When the reaction Pt(CH2CHCH2)2* → Pt(CH2CHCH2)(CH2CHCH)* + H* on Pt(111) is calculated with harmonic transition-state theory on rev-vdW-DF2 (remark: this method missed its lab check on barriers), the log10(k_f/s⁻¹) at 200 °C is 5.4, the log10(k_f/s⁻¹) at 300 °C is 6.8, the log10(k_f/s⁻¹) at 400 °C is 7.8, the log10 k_b (s⁻¹ per site, unit coverages) at 300 °C is 5.0 and the log10 of the reactive sticking probability at 300 °C is 0.0.
We ran harmonic transition-state theory on rev-vdW-DF2 on the reaction MoBr4* → MoBr3* + Br* on Mo(110) precovered with 10.7 NH per nm² (1.12 nm² cell) (remark: this method missed its lab check on clean surfaces' barriers; an adsorbed state may be short-lived; may be too fast, as any rise to the separated fragments isn't counted) and found that its log10(k_f/s⁻¹) at 200 °C is 12.3, its log10(k_f/s⁻¹) at 300 °C is 12.4 and its log10(k_f/s⁻¹) at 400 °C is 12.4.
We ran harmonic transition-state theory on optB88-vdW//rev-vdW-DF2 on the reaction Ir(CH2CHCHCH2)(Cp)* + O* → Ir(CH2CHCHCH2)* + cyclo[CH(O)CHCHCHCH]* on Ir(211) precovered with 7.7 O per nm² (1.82 nm² cell) (remark: the same calculation in rev-vdW-DF2 missed its lab check on clean surfaces' barriers; the path's real top is probably higher; only an estimate, as no saddle converged; may be too fast, as any rise to the separated fragments isn't counted) and found that its log₁₀(k_1/s⁻¹), forward step, per site with θ = 1 for each adsorbed reactant, T = 200 °C is -15.9, its log₁₀(k_1/s⁻¹), forward step, per site with θ = 1 for each adsorbed reactant, T = 300 °C is -10.7 and its log₁₀(k_1/s⁻¹), forward step, per site with θ = 1 for each adsorbed reactant, T = 400 °C is -7.0.
We ran harmonic transition-state theory on optB88-vdW//rev-vdW-DF2 on the surface reaction SiH3N(CH3)2(ads) → SiH2N(CH3)2(ads) + H(ads) on Co/Si-terminated CoSi(100) initially covered with PF3 at 4.3 per nm² (lateral cell area: 1.17 nm²) (remark: the same calculation in rev-vdW-DF2 missed its lab check on clean surfaces' barriers; an adsorbed state may be short-lived; may be too fast, as any rise to the separated fragments isn't counted) and found that its log10(k_f/s⁻¹) at 200 °C is 9.5, its log10(k_f/s⁻¹) at 300 °C is 9.9 and its log10(k_f/s⁻¹) at 400 °C is 10.2.
When the reaction AlI3* → AlI2* + I* on Al-terminated θ-CuAl2(001) precovered with 2.2 acac per nm² (1.83 nm² cell, acac: acetylacetonate) is calculated with harmonic transition-state theory on r²SCAN+rVV10//rev-vdW-DF2 (remark: the same calculation in rev-vdW-DF2 missed its lab check on clean surfaces' barriers; the layer rearranges into a higher form than its reference, and a lower one may exist; the layer has a lower arrangement that the search missed; the surface itself rearranges; may be too fast, as any rise to the separated fragments isn't counted), the log10(k_f/s⁻¹) at 200 °C is 10.3, the log10(k_f/s⁻¹) at 300 °C is 10.7 and the log10(k_f/s⁻¹) at 400 °C is 11.1.
When SiCl2(ads) → SiCl(ads) + Cl(ads) on Si-terminated Mo3Si(110) at an Cl precoverage of 4.4 nm⁻² (lateral cell area: 1.35 nm²) is calculated with harmonic transition-state theory on RPBE//rev-vdW-DF2, the log10(k_f/s⁻¹) at 200 °C is 7.0, the log10(k_f/s⁻¹) at 300 °C is 8.1, the log10(k_f/s⁻¹) at 400 °C is 8.8 and the log10 k_b (s⁻¹ per site, unit coverages) at 300 °C is 6.9.
We ran harmonic transition-state theory on rev-vdW-DF2 on the reaction Ru(acac)2(CO)2* → Ru(CH3C(O)CHC(CH2)O)(acac)(CO)2* + H* on Ru(10-15) precovered with 8.9 H per nm² (1.69 nm² cell, acac: acetylacetonate) (remark: this method missed its lab check on clean surfaces' barriers; may be too fast, as any rise to the separated fragments isn't counted) and found that its log10(k_f/s⁻¹) at 200 °C is 7.4, its log10(k_f/s⁻¹) at 300 °C is 8.2 and its log10(k_f/s⁻¹) at 400 °C is 8.7.
When the decomposition of chemisorbed or physisorbed CH3C to surface-bound CH2C and H on Co/Si-terminated CoSi2(110) is calculated with harmonic transition-state theory on rev-vdW-DF2 (remark: this method missed its lab check on barriers), the log10(k_f/s⁻¹) at 200 °C is 2.9, the log10(k_f/s⁻¹) at 300 °C is 4.5, the log10(k_f/s⁻¹) at 400 °C is 5.6 and the log10 k_b (s⁻¹ per site, unit coverages) at 300 °C is 9.5.
We ran harmonic transition-state theory on r²SCAN+rVV10//rev-vdW-DF2 on H elimination from adsorbed cyclo[C(CH2)CCCHCH] to cyclo[C(CH)CCCHCH]* and H* on the D0₂₃-ZrAl3(110) surface terminated by Al (remark: the same calculation in rev-vdW-DF2 missed its lab check on barriers) and found that its log10(k_f/s⁻¹) at 200 °C is -0.1, its log10(k_f/s⁻¹) at 300 °C is 2.2, its log10(k_f/s⁻¹) at 400 °C is 3.9 and its log10 k_b (s⁻¹ per site, unit coverages) at 300 °C is 2.7.
When the reaction Hf(CpH)(NH2)* → Hf(CpH)* + NH2* on Hf/N-terminated HfN(100) is calculated with harmonic transition-state theory on RPBE//rev-vdW-DF2, the log10(k_f/s⁻¹) at 200 °C is 0.0, the log10(k_f/s⁻¹) at 300 °C is 2.2, the log10(k_f/s⁻¹) at 400 °C is 3.8 and the log10 k_b (s⁻¹ per site, unit coverages) at 300 °C is 11.3.
When the reaction Mo(N(CH3)2)4* → Mo(CH3NCH2)(N(CH3)2)3* + H* on Si-terminated tetragonal MoSi2(112) is calculated with harmonic transition-state theory on RPBE//rev-vdW-DF2, the log10(k_f/s⁻¹) at 200 °C is 1.6, the log10(k_f/s⁻¹) at 300 °C is 3.6, the log10(k_f/s⁻¹) at 400 °C is 5.0, the log10 k_b (s⁻¹ per site, unit coverages) at 300 °C is -0.4 and the log10 of the reactive sticking probability at 300 °C is -18.4.
When Al(CH3)2Cl* → Al(CH3)2* + Cl* on the Al-terminated Al3Ta(110) surface with 8.6 CH3O/nm² preadsorbed (lateral cell area: 1.4 nm²) is calculated with harmonic transition-state theory on optB88-vdW//rev-vdW-DF2 (remark: the same calculation in rev-vdW-DF2 missed its lab check on clean surfaces' barriers; an adsorbed state may be short-lived; the layer has a lower arrangement that the search missed; the saddle has no imaginary mode on a rigid slab; the surface itself rearranges; the layer rearranges into a higher form than its reference, and a lower one may exist; may be too fast, as any rise to the separated fragments isn't counted), the log10(k_f/s⁻¹) at 200 °C is -12.2, the log10(k_f/s⁻¹) at 300 °C is -8.4 and the log10(k_f/s⁻¹) at 400 °C is -5.8.
When the reaction of Al(CH3CH(CH2)CH3)2* with RuF5* to form Al(CH3CH(CH2)CH3)2F* and RuF4* on Al-terminated RuAl(100) is calculated with harmonic transition-state theory on RPBE//rev-vdW-DF2 (remark: a lower minimum lies just before the saddle; only an estimate, as no saddle converged), the log₁₀(k_1/s⁻¹), forward step, per site with θ = 1 for each adsorbed reactant, T = 200 °C is 10.7, the log₁₀(k_1/s⁻¹), forward step, per site with θ = 1 for each adsorbed reactant, T = 300 °C is 11.1 and the log₁₀(k_1/s⁻¹), forward step, per site with θ = 1 for each adsorbed reactant, T = 400 °C is 11.4.
We ran harmonic transition-state theory on r²SCAN+rVV10//rev-vdW-DF2 on the reaction Rh(acac)(CO)2* → Rh(acac)(CO)* + CO* on Rh(211) precovered with 5.6 CH3 per nm² (1.78 nm² cell, acac: acetylacetonate) (remark: the same calculation in rev-vdW-DF2 missed its lab check on clean surfaces' barriers; the slab's lower magnetic state isn't used; may be too fast, as any rise to the separated fragments isn't counted) and found that its log10(k_f/s⁻¹) at 200 °C is 11.2, its log10(k_f/s⁻¹) at 300 °C is 11.6, its log10(k_f/s⁻¹) at 400 °C is 11.8 and its base-10 logarithm of the reaction probability per incident gas molecule at 300 °C, if not blocked by the layer is 0.0.
When the reaction AlH(iPr-amd)* → AlH* + iPr-amd* on Al-terminated NiAl(100) (iPr-amd: N,N'-diisopropylacetamidinate) is calculated with harmonic transition-state theory on RPBE//rev-vdW-DF2 (remark: the barrier may be too low, as DFT didn't follow the whole path), the log10(k_f/s⁻¹) at 200 °C is 8.9, the log10(k_f/s⁻¹) at 300 °C is 9.9, the log10(k_f/s⁻¹) at 400 °C is 10.5 and the log10 k_b (s⁻¹ per site, unit coverages) at 300 °C is 0.2.
When the loss of one H atom from adsorbed CH3NCH to the Ni(111) surface, leaving CH3NC* and H* is calculated with harmonic transition-state theory on RPBE//rev-vdW-DF2, the log10(k_f/s⁻¹) at 200 °C is 7.6, the log10(k_f/s⁻¹) at 300 °C is 8.7, the log10(k_f/s⁻¹) at 400 °C is 9.5 and the log10 k_b (s⁻¹ per site, unit coverages) at 300 °C is 2.5.
We ran harmonic transition-state theory on RPBE//rev-vdW-DF2 on the reaction CuO(Cp)* → CuO* + (Cp)* on Cu(111) and found that its log10(k_f/s⁻¹) at 200 °C is 4.3, its log10(k_f/s⁻¹) at 300 °C is 5.8, its log10(k_f/s⁻¹) at 400 °C is 6.8 and its log10 k_b (s⁻¹ per site, unit coverages) at 300 °C is 10.0.
When the reaction cyclo[C(CH3)(SiI)CHCHCHCH]* → (MeCp)* + SiI* on Sc/Si-terminated ScSi(010) (axes c < a < b) is calculated with harmonic transition-state theory on rev-vdW-DF2 (remark: this method missed its lab check on barriers; the path may rise further; the barrier may be far too high, as the path may not begin at the reactant's lowest pose; only an estimate, as no saddle converged; further bonds break past the saddle), the log10(k_f/s⁻¹) at 200 °C is 4.0, the log10(k_f/s⁻¹) at 300 °C is 5.6, the log10(k_f/s⁻¹) at 400 °C is 6.7 and the log10 k_b (s⁻¹ per site, unit coverages) at 300 °C is -21.2.
When the reaction SiH3Cl* → SiH2Cl* + H* on Si-terminated PtSi(011) (axes b < a < c) precovered with 3.8 CH2CHCH2 per nm² (lateral cell area: 1.58 nm²) is calculated with harmonic transition-state theory on optB88-vdW//rev-vdW-DF2 (remark: the same calculation in rev-vdW-DF2 missed its lab check on clean surfaces' barriers), the log10(k_f/s⁻¹) at 200 °C is 4.7, the log10(k_f/s⁻¹) at 300 °C is 5.9, the log10(k_f/s⁻¹) at 400 °C is 6.7, the log10 k_b (s⁻¹ per site, unit coverages) at 300 °C is 1.8 and the base-10 logarithm of the reaction probability per incident gas molecule at 300 °C, if not blocked by the layer is -5.2.
When iodine loss from adsorbed SiFI2 (SiFI2* → SiFI* + I*) on the Si/Ti-terminated C54-TiSi2(131) slab with bulk axes a < b < c is calculated with harmonic transition-state theory on r²SCAN+rVV10//rev-vdW-DF2 (remark: the same calculation in rev-vdW-DF2 missed its lab check on barriers), the log10(k_f/s⁻¹) at 200 °C is 11.9, the log10(k_f/s⁻¹) at 300 °C is 12.0, the log10(k_f/s⁻¹) at 400 °C is 12.1 and the log10 k_b (s⁻¹ per site, unit coverages) at 300 °C is 4.3.
We ran harmonic transition-state theory on RPBE//rev-vdW-DF2 on the reaction Al(CH3CH(CH2)CH3)2I* → Al(CH3CH(CH2)CH3)2* + I* on Al/Cu-terminated η2-CuAl(001) (axes b < c < a) and found that its log10(k_f/s⁻¹) at 200 °C is 10.4, its log10(k_f/s⁻¹) at 300 °C is 10.8, its log10(k_f/s⁻¹) at 400 °C is 11.1, its log10 k_b (s⁻¹ per site, unit coverages) at 300 °C is 10.4 and its log10 of the reactive sticking probability at 300 °C is -5.1.
When the reaction Ni(PF3)4* → Ni(PF3)3* + PF3* on Ni/Si-terminated NiSi(111) precovered with 2.6 Si per nm² (1.54 nm² cell) is calculated with harmonic transition-state theory on rev-vdW-DF2 (remark: this method missed its lab check on clean surfaces' barriers; may be too fast, as any rise to the separated fragments isn't counted), the log10(k_f/s⁻¹) at 200 °C is 2.8, the log10(k_f/s⁻¹) at 300 °C is 4.6, the log10(k_f/s⁻¹) at 400 °C is 5.9 and the log10 of the reactive sticking probability at 300 °C is -8.1.
When the reaction Rh(CH2CHCH2)(CO)2* → Rh(CH2CHCH)(CO)2* + H* on Si-terminated MnP-type RhSi(011) (axes b < a < c) precovered with 3.8 N(CH3)2 per nm² (lateral cell area: 1.58 nm²) is calculated with harmonic transition-state theory on rev-vdW-DF2 (remark: this method missed its lab check on clean surfaces' barriers; may be too fast, as any rise to the separated fragments isn't counted), the log10(k_f/s⁻¹) at 200 °C is -3.7, the log10(k_f/s⁻¹) at 300 °C is -0.6, the log10(k_f/s⁻¹) at 400 °C is 1.6 and the base-10 logarithm of the reaction probability per incident gas molecule at 300 °C, if not blocked by the layer is -3.1.
When Al(CH3)3* → Al(CH3)2* + CH3* on Al-terminated Al3Ti(110) with 3.6 N(CH3)2 nm⁻² preadsorbed (lateral cell area: 1.4 nm²) is calculated with harmonic transition-state theory on RPBE//rev-vdW-DF2 (remark: an adsorbed state may be short-lived; it may split as it lands; the layer rearranges into a higher form than its reference, and a lower one may exist; the barrier may be far too high, as the top wasn't joined to the reactant; no saddle, as the path falls straight to the products; further bonds break past the saddle; the reactant is unbound in this method, so this means little), the log10(k_f/s⁻¹) at 200 °C is -7.8, the log10(k_f/s⁻¹) at 300 °C is -4.7 and the log10(k_f/s⁻¹) at 400 °C is -2.5.
When the reaction Al(CH3)* → Al* + CH3* on Al/Rh-terminated RhAl(110) precovered with 15.8 Al per nm² (lateral cell area: 1.01 nm²) is calculated with harmonic transition-state theory on RPBE//rev-vdW-DF2 (remark: the surface itself rearranges), the log10(k_f/s⁻¹) at 200 °C is 2.7, the log10(k_f/s⁻¹) at 300 °C is 4.3, the log10(k_f/s⁻¹) at 400 °C is 5.5 and the log10 k_b (s⁻¹ per site, unit coverages) at 300 °C is 6.5.
When ZrF3(ads) → ZrF2(ads) + F(ads) on clean Si-terminated ZrSi2(021), axes c < a < b is calculated with harmonic transition-state theory on optB88-vdW//rev-vdW-DF2 (remark: the same calculation in rev-vdW-DF2 missed its lab check on barriers), the log10(k_f/s⁻¹) at 200 °C is 2.7, the log10(k_f/s⁻¹) at 300 °C is 4.5, the log10(k_f/s⁻¹) at 400 °C is 5.7 and the log10 k_b (s⁻¹ per site, unit coverages) at 300 °C is 7.4.
We ran harmonic transition-state theory on RPBE//rev-vdW-DF2 on the reaction W((CH3)3CN)2(N(CH3)2)2* → W((CH3)3CN)(N(CH3)2)2* + (CH3)3CN* on Si-terminated tetragonal WSi2(112) and found that its log10(k_f/s⁻¹) at 200 °C is -10.6, its log10(k_f/s⁻¹) at 300 °C is -6.5, its log10(k_f/s⁻¹) at 400 °C is -3.7, its log10 k_b (s⁻¹ per site, unit coverages) at 300 °C is -16.4 and its log10 of the reactive sticking probability at 300 °C is -30.5.
When splitting of adsorbed cyclo[CH(SiI)CHCHCHCH] into adsorbed Cp and adsorbed SiI on the Si-terminated (110) facet of Mo5Si3 is calculated with harmonic transition-state theory on optB88-vdW//rev-vdW-DF2 (remark: the same calculation in rev-vdW-DF2 missed its lab check on barriers; a bond is so stretched that an adsorbate may be little more than its pieces; the barrier may be far too high, as the path may not begin at the reactant's lowest pose), the log10(k_f/s⁻¹) at 200 °C is 7.9, the log10(k_f/s⁻¹) at 300 °C is 9.0 and the log10(k_f/s⁻¹) at 400 °C is 9.8.
We ran harmonic transition-state theory on r²SCAN+rVV10//rev-vdW-DF2 on the TaSi2(10-12) surface reaction SiH3N(CH3)2* → SiH2N(CH3)2* + H* (Si-terminated slab, 11.8 at./nm² of preadsorbed Si) (lateral cell area: 1.53 nm²) (remark: the same calculation in rev-vdW-DF2 missed its lab check on clean surfaces' barriers; the saddle has no imaginary mode on a rigid slab; may be too fast, as any rise to the separated fragments isn't counted) and found that its log10(k_f/s⁻¹) at 200 °C is 6.2, its log10(k_f/s⁻¹) at 300 °C is 7.2, its log10(k_f/s⁻¹) at 400 °C is 7.8 and its log10 of the reactive sticking probability at 300 °C is -0.7.
We ran harmonic transition-state theory on r²SCAN+rVV10//rev-vdW-DF2 on the reaction SiCH3* → CH3* + Si* on Si-terminated HfSi(210) (axes b < c < a) (remark: the same calculation in rev-vdW-DF2 missed its lab check on barriers) and found that its log10(k_f/s⁻¹) at 200 °C is 4.5, its log10(k_f/s⁻¹) at 300 °C is 5.9, its log10(k_f/s⁻¹) at 400 °C is 6.8 and its log10 k_b (s⁻¹ per site, unit coverages) at 300 °C is 8.4.